First-principles data

InAl3P2Sb2 (R3m) by HSE06 -> lattice constant a 4.193 Å, lattice constant c 41.02 Å, density 3.998 g/cm³, mean distance to the nearest neighbour 2.483 Å, shortest distance from Al to its first shell of neighbours 2.359 Å, longest distance from Al to its first shell of neighbours 2.654 Å